Calculated properties

Crystal	Symmetry	System	Functional	Remark	IP [eV]
GaAlB2N4	P3m1	(11-20) surface, 5.8 Å film	DFT (LDA)	-	5.4
Bi3SbTe6	Cm	freestanding sheet, 2 layers	rVV10	doubtful	5.0
La3SiI5	P-1	(010)-oriented surface, 8.7 Å film	DFT (PBEsol)	-	3.9
ordered Hf0.5Ti0.5O2	I-4m2	(100)-oriented surface, 3.9 Å film	PBEsol+U	-	7.3